Calculated properties

According to ωB97M-V//PBE0-D3(BJ), the gas-phase reaction Si(vinyl)Cl3 → SiHCl3 + C2H2 (remark: not checked against measurements) has a one-step enthalpy of the transition state relative to the reactants at 298 K of 376.1 kJ mol⁻¹, a one-step activation free energy at 298 K and 1 bar of 378 kJ mol⁻¹, a one-step activation free energy at 500 K and 1 bar of 378 kJ mol⁻¹ and a one-step activation free energy at 700 K and 1 bar of 378 kJ mol⁻¹.
At the PW6B95-D3(BJ)//ωB97X-D3(BJ) level, TiF4 + SiHCl3 → Ti(SiCl3)F3 + HF (silylation, gas phase) (remark: not checked against measurements) shows an activation enthalpy at 298 K relative to the separated reactants on the singlet surface of 212.5 kJ mol⁻¹.
At the r2SCAN-D4//ωB97X-D3(BJ) level, the gas-phase protolysis Rh(cod)Cp + N2H4 → Rh(NH2NH)(cod) + CpH (cod: 1,5-cyclooctadiene) (remark: the same calculation in ωB97M-V missed its lab check on activation energies; the saddle lies below the separated products) shows an activation enthalpy at 298 K relative to the separated reactants on the singlet surface of 92.1 kJ mol⁻¹.
According to ωB97M(2)//PBE0-D3(BJ), the gas-phase reaction Ti(NMe2)3(OiPr) → Ti(NMe2)3(OH) + propene (remark: not checked against measurements) has a one-step enthalpy of the transition state relative to the reactants at 298 K of 263.2 kJ mol⁻¹.
According to r2SCAN-D4//ωB97X-D3(BJ) (ωB97X-V for some structures), the gas-phase oxidative addition of Si2H6 to Mo(CO)5 to form Mo(SiH3)2(CO)5 (remark: the same calculation in ωB97M-V missed its lab check on activation energies) has an activation enthalpy at 298 K relative to the separated reactants on the singlet surface of -13.2 kJ mol⁻¹.
At the PW6B95-D3(BJ)//ωB97X-D3(BJ) level, the gas-phase abstraction MoBr4 + SiH3 → MoBr3 + SiH3Br (remark: the same calculation in ωB97M-V missed its lab check on activation energies) shows a Δ‡H at 298 K (quartet path, vs. separated reactants) of -63.2 kJ mol⁻¹.
According to PW6B95-D3(BJ)//ωB97X-D3(BJ), the ligand redistribution CuCl(g) + Si2H6(g) → CuH(g) + SiH3SiH2Cl(g) (remark: not checked against measurements; the saddle lies below the separated products) has an activation enthalpy at 298 K relative to the separated reactants on the singlet surface of 7.2 kJ mol⁻¹.
At the CCSD(T)//PBE0-D3(BJ) level, the gas-phase reaction SnCl3(O2CH) → SnHCl3 + CO2 (remark: not checked against measurements) shows a one-step enthalpy of the transition state relative to the reactants at 298 K of 179.3 kJ mol⁻¹.